DFT results

RPBE + transition-state theory with a kT/h prefactor run on near-interface Si dangling-bond defect backed by one N and two C at nitrided SiO2 on 4H-SiC(11-20), 0.6 Å into the 4H-SiC from interface 1, total charge 0, reaction: Si-H + HF → Si-F + H2 (remark: one path at one site in one model; the products have a lower arrangement; not checked against measurements) finished: base-10 logarithm of the reverse rate constant (s⁻¹) including zero-point energy at 125 °C = -7.2, base-10 logarithm of the reverse rate constant (s⁻¹) including zero-point energy at 400 °C = 1.2